## amorphous InGaZnO4 cooled from the melt at 3 K/ps, O atom (bonded to 2 In and 2 Zn at 2.03 to 2.39 Å), defect-free, melt-quenched sample 8
LAK on r²SCAN geometries results
remark: such values missed their lab check; a learned potential made the glass
¹⁷O quadrupole coupling C_Q (eQV_zz/h): 2.08 MHz

## amorphous In-Ga-Zn oxide (In:Ga:Zn = 2:1:1), O atom (bonded to 3 Ga at 1.86 to 1.97 Å), defect-free, quenched sample 7
HSE06 on r²SCAN geometries results
remark: such values missed their lab check; a learned potential made the glass
¹⁷O quadrupole coupling C_Q (eQV_zz/h): 6.10 MHz

## amorphous 5:1:6 indium-gallium-zinc oxide, O atom (bonded to 1 In and 3 Zn; 3.89 Å from the defect) at an O vacancy (charge +2; the missing O was bonded to 1 In, 1 Ga and 2 Zn; nearest metals In at 2.2 Å, Zn at 2.6 Å, Zn at 2.8 Å, Ga at 2.9 Å and Zn at 3.0 Å)
LAK on r²SCAN geometries results
remark: such values missed their lab check; a learned potential made the glass; the structure isn't a minimum in HSE06
¹⁷O quadrupole coupling C_Q (eQV_zz/h): -5.14 MHz

## amorphous In-Ga oxide (In:Ga = 1:5), O atom (bonded to 1 In and 2 Ga at 1.84 to 2.10 Å) (the higher in coupling of 2 such), defect-free, quenched sample 2
LAK on r²SCAN geometries results
remark: such values missed their lab check; a learned potential made the glass
¹⁷O quadrupole coupling C_Q (eQV_zz/h): 5.01 MHz

## amorphous Ga-Zn mixed oxide with a molar Ga-to-Zn ratio of 1:2, O atom (bonded to 4 Zn at 1.91 to 2.07 Å), defect-free, melt-quenched sample 1
HSE06 on r²SCAN geometries results
remark: such values missed their lab check; a learned potential made the glass
¹⁷O quadrupole coupling C_Q (eQV_zz/h): 2.42 MHz

## amorphous Ga-Zn mixed oxide with a molar Ga-to-Zn ratio of 1:1, O atom (bonded to 3 Ga; 3.10 Å from the defect) at an O vacancy (charge +2; the missing O was bonded to 2 Ga and 1 Zn; nearest metals Zn at 2.7 Å, Ga at 2.7 Å, Ga at 3.1 Å, Zn at 3.7 Å and Ga at 3.8 Å)
HSE06 on r²SCAN geometries results
remark: such values missed their lab check; a learned potential made the glass; the sign means little, as η is near 1
¹⁷O quadrupole coupling C_Q (eQV_zz/h): -6.72 MHz

## amorphous In-Ga mixed oxide with a molar In-to-Ga ratio of 3:1, O atom (bonded to 4 In; 3.02 Å from the defect) at an O vacancy holding two H (charge +2; as one H on metal and a hydroxyl; the missing O was bonded to 3 In; nearest metals In at 1.8 Å, In at 2.2 Å, In at 2.3 Å, In at 3.7 Å and In at 3.7 Å)
DFT-r2SCAN results
remark: such values missed their lab check; a learned potential made the glass
¹⁷O quadrupole coupling C_Q (eQV_zz/h): -2.00 MHz
EFG asymmetry parameter η: 0.63

## amorphous 1:1:2 indium-gallium-zinc oxide, O atom (bonded to 2 In and 2 Zn; 3.15 Å from the defect) at interstitial H (charge -1; as H on metal; nearest metals Zn at 1.6 Å, Zn at 1.9 Å, Zn at 2.6 Å, Ga at 2.8 Å and Zn at 3.2 Å)
DFT-r2SCAN results
remark: such values missed their lab check; a learned potential made the glass; usually not the lowest form at this charge
¹⁷O quadrupole coupling C_Q (eQV_zz/h): -1.75 MHz
EFG asymmetry parameter η: 0.57

## amorphous 1:1:4 indium-gallium-zinc oxide, O atom (bonded to 1 In and 3 Zn at 1.95 to 2.13 Å), defect-free, melt-quenched sample 1
DFT-r2SCAN results
remark: such values missed their lab check; a learned potential made the glass
¹⁷O quadrupole coupling C_Q (eQV_zz/h): -3.16 MHz
EFG asymmetry parameter η: 0.43

## amorphous 5:1:3 indium-gallium-zinc oxide, O atom (bonded to 2 In and 1 Zn; 3.35 Å from the defect) at an O vacancy holding two H (charge +2; as one H on metal and a hydroxyl; the missing O was bonded to 3 In and 1 Zn; nearest metals In at 2.1 Å, In at 2.1 Å, In at 2.6 Å, Zn at 2.7 Å and In at 3.6 Å)
LAK on r²SCAN geometries results
remark: such values missed their lab check; a learned potential made the glass; includes a lasting rearrangement of the glass
¹⁷O quadrupole coupling C_Q (eQV_zz/h): 4.79 MHz

## amorphous In-Zn mixed oxide with a molar In-to-Zn ratio of 1:5, O atom (bonded to 1 In and 3 Zn; to 4 Zn without the defect; 2.11 Å from the defect) at an O vacancy (charge +2; the missing O was bonded to 2 In and 2 Zn; nearest metals In at 1.8 Å, Zn at 2.2 Å, Zn at 2.5 Å, In at 2.9 Å and Zn at 3.2 Å)
HSE06 on r²SCAN geometries results
remark: such values missed their lab check; a learned potential made the glass
¹⁷O quadrupole coupling C_Q (eQV_zz/h): -3.66 MHz

## amorphous 3:1:2 indium-gallium-zinc oxide, O atom (bonded to 3 In at 2.03 to 2.20 Å), defect-free, melt-quenched sample 6
DFT-r2SCAN results
remark: such values missed their lab check; a learned potential made the glass
¹⁷O quadrupole coupling C_Q (eQV_zz/h): 3.01 MHz
EFG asymmetry parameter η: 0.73

## amorphous 1:3:2 indium-gallium-zinc oxide, O atom (bonded to 1 In and 2 Ga; 2.98 Å from the defect) at an O vacancy holding one H (charge -1; as H on metal; the missing O was bonded to 1 Ga and 3 Zn; nearest metals Ga at 1.6 Å, Zn at 1.6 Å, Ga at 2.0 Å, Ga at 3.2 Å and Ga at 3.3 Å)
DFT-r2SCAN results
remark: such values missed their lab check; a learned potential made the glass; it may ionize in a larger cell; metals trap two of the electrons, and in HSE06 such forms are almost never as stable as charge +1
¹⁷O quadrupole coupling C_Q (eQV_zz/h): 5.04 MHz
EFG asymmetry parameter η: 0.73

## amorphous In-Ga-Zn oxide (In:Ga:Zn = 4:2:3), O atom (bonded to 4 In; 2.49 Å from the defect) at an O vacancy holding one H (charge -1; as H on metal; the missing O was bonded to 3 In; nearest metals In at 1.4 Å, In at 2.1 Å, In at 2.3 Å, Zn at 2.9 Å and Zn at 3.3 Å)
LAK on r²SCAN geometries results
remark: such values missed their lab check; a learned potential made the glass; it may ionize in a larger cell; metals trap two of the electrons, and in HSE06 such forms are almost never as stable as charge +1
¹⁷O quadrupole coupling C_Q (eQV_zz/h): 2.30 MHz

## amorphous In-Ga-Zn oxide (In:Ga:Zn = 2:1:2), O atom (bonded to 2 In, 1 Ga and 1 Zn at 1.84 to 2.33 Å), defect-free, quenched sample 2
DFT-r2SCAN results
remark: such values missed their lab check; a learned potential made the glass; the sign means little, as η is near 1
¹⁷O quadrupole coupling C_Q (eQV_zz/h): 3.58 MHz
EFG asymmetry parameter η: 0.95

## a-In2O3, O atom (bonded to 4 In; 2.69 Å from the defect) at an O vacancy (charge +2; the missing O was bonded to 4 In; nearest metals In at 2.2 Å, In at 2.4 Å, In at 2.4 Å, In at 2.7 Å and In at 4.0 Å)
LAK on r²SCAN geometries results
remark: such values missed their lab check; a learned potential made the glass
¹⁷O quadrupole coupling C_Q (eQV_zz/h): 3.36 MHz

## amorphous 1:4:1 indium-gallium-zinc oxide, O atom (bonded to 1 In, 1 Ga and 1 Zn at 1.80 to 2.12 Å), defect-free, melt-quenched sample 1
DFT-r2SCAN results
remark: such values missed their lab check; a learned potential made the glass
¹⁷O quadrupole coupling C_Q (eQV_zz/h): 4.00 MHz
EFG asymmetry parameter η: 0.58

## amorphous Ga-Zn oxide (Ga:Zn = 5:1), O atom (bonded to 3 Ga; 2.60 Å from the defect) at an O vacancy holding one H (charge -1; as H on metal; the missing O was bonded to 2 Ga and 2 Zn; nearest metals Ga at 1.4 Å, Ga at 1.7 Å, Ga at 2.1 Å, Ga at 3.0 Å and Ga at 3.6 Å)
HSE06 on r²SCAN geometries results
remark: such values missed their lab check; a learned potential made the glass; metals trap two of the electrons, and in HSE06 such forms are almost never as stable as charge +1; the sign means little, as η is near 1
¹⁷O quadrupole coupling C_Q (eQV_zz/h): 5.07 MHz

## amorphous 2:2:1 indium-gallium-zinc oxide, O atom (bonded to 1 In and 2 Ga; 3.00 Å from the defect) at interstitial H (charge -1; as H on metal; nearest metals In at 1.9 Å, In at 2.0 Å, Ga at 2.8 Å, Ga at 3.0 Å and In at 3.3 Å)
DFT-r2SCAN results
remark: such values missed their lab check; a learned potential made the glass; usually not the lowest form at this charge
¹⁷O quadrupole coupling C_Q (eQV_zz/h): 5.15 MHz
EFG asymmetry parameter η: 0.81

## amorphous Ga-Zn mixed oxide with a molar Ga-to-Zn ratio of 2:1, O atom (bonded to 2 Ga and 1 Zn; 2.64 Å from the defect) at an O vacancy holding one H (charge +1; as H on metal; the missing O was bonded to 3 Ga; nearest metals Ga at 1.9 Å, Ga at 2.4 Å, Ga at 2.6 Å, Ga at 3.0 Å and Zn at 3.3 Å)
HSE06 on r²SCAN geometries results
remark: such values missed their lab check; a learned potential made the glass; includes a lasting rearrangement of the glass
¹⁷O quadrupole coupling C_Q (eQV_zz/h): 4.95 MHz

## amorphous 10:1:1 indium-gallium-zinc oxide, O atom (bonded to 4 In; 1.88 Å from the defect) at an O vacancy holding one H (charge -1; as H on metal; the missing O was bonded to 4 In; nearest metals In at 1.7 Å, In at 1.9 Å, In at 2.2 Å, In at 3.1 Å and In at 3.7 Å)
LAK on r²SCAN geometries results
remark: such values missed their lab check; a learned potential made the glass; it may ionize in a larger cell; metals trap two of the electrons, and in HSE06 such forms are almost never as stable as charge +1
¹⁷O quadrupole coupling C_Q (eQV_zz/h): 2.30 MHz